First-principles data

FeMnV₂ [Fm3̄m] by GGA-PBEsol -> E_form -0.24 eV/atom
BaSr2Zr3O9 [P4/mmm] by mBEEF (remark: doubtful: it includes the strain energy of another functional's geometry) -> E_form -3.59 eV/atom